Computed values

## Li2HgGeS2Se2 in Fmm2, +1% (001) biaxial strain
LDA results
remark: doubtful
hole effective mass m_h* harmonically averaged over directions: 1.072 m_0

## Cu2CdTiSeS3 in P1
LDA results
hole effective mass m_h* harmonically averaged over directions: 0.909 m_0

## Li2SnBr6 in P-31m
TASK results
hole effective mass m_h* harmonically averaged over directions: 1.256 m_0

## Li2BaNb2O7 in I4/mmm
TPSS results
hole effective mass m_h* harmonically averaged over directions: 1.565 m_0

## PbSnS2 in Amm2
rVV10 results
hole effective mass m_h* harmonically averaged over directions: 0.228 m_0

## SbAs3S4Te2 in Cm
r2SCAN results
hole effective mass m_h* harmonically averaged over directions: 0.710 m_0

## Y4C3 in I-43d, under 3 GPa pressure
mTASK results
hole effective mass m_h* harmonically averaged over directions: 0.223 m_0

## MgCd2Zn3Te6 in P3m1
r2SCAN results
hole effective mass m_h* harmonically averaged over directions: 0.313 m_0

## CCl3F3Si in C2/m
rVV10 results
hole effective mass m_h* harmonically averaged over directions: 2.441 m_0

## Mg2HgSe2Te in Cmc21
LAK results
hole effective mass m_h* harmonically averaged over directions: 0.511 m_0

## AuAsO2 in C2/m
LDA results
hole effective mass m_h* harmonically averaged over directions: 0.533 m_0

## hcp Ar in P63/mmc
MS1 results
remark: doubtful
hole effective mass m_h* harmonically averaged over directions: 4.007 m_0

## C18H10Cl2 in P-1
TASK results
hole effective mass m_h* harmonically averaged over directions: 3.955 m_0

## K2TiBr6 in I4/m
PBEsol results
remark: doubtful
hole effective mass m_h* harmonically averaged over directions: 1.447 m_0

## C18H10Cl2O2S2 in P-1, [100] axis strained by -3.6%, remaining dimensions unchanged
LDA results
remark: doubtful
hole effective mass m_h* harmonically averaged over directions: 7.405 m_0

## IrPO2F6 in Cmmm
r2SCAN+D3(BJ) results
remark: doubtful
hole effective mass m_h* harmonically averaged over directions: 5.363 m_0

## InAl3P3Sb in Pmm2, [001] axis strained by +2%, remaining dimensions unchanged
rSCAN results
remark: doubtful
hole effective mass m_h* harmonically averaged over directions: 0.279 m_0

## BeCuGaSe3 in Cc, +1% biaxial strain parallel to (001), zero out-of-plane strain
GLLB-SC results
hole effective mass m_h* harmonically averaged over directions: 0.403 m_0

## AgLaSe2 in R-3m
WC results
remark: doubtful
hole effective mass m_h* harmonically averaged over directions: 0.511 m_0

## Rb2MnBr4 in Fmmm, +2% [001] uniaxial strain
r2SCAN results
hole effective mass m_h* harmonically averaged over directions: 1.775 m_0
maximum site-projected spin moment: 4.467 Bohr magnetons
strain energy: 1.297 meV per atom
applied uniaxial stress (σ > 0 for tension): 0.556 GPa

## Pb4Sn2STe5 in P3m1
r2SCAN results
remark: doubtful
hole effective mass m_h* harmonically averaged over directions: 0.180 m_0

## C20H20S2 in P-1
LDA results
remark: doubtful
hole effective mass m_h* harmonically averaged over directions: 4.036 m_0

## LiCd2GaS4 in I-4, +4.5% (001) biaxial strain
PBEsol+D3(BJ) results
hole effective mass m_h* harmonically averaged over directions: 0.464 m_0

## Al2Se3S2 in Cm
r2SCAN+D3(BJ) results
remark: doubtful
hole effective mass m_h* harmonically averaged over directions: 2.563 m_0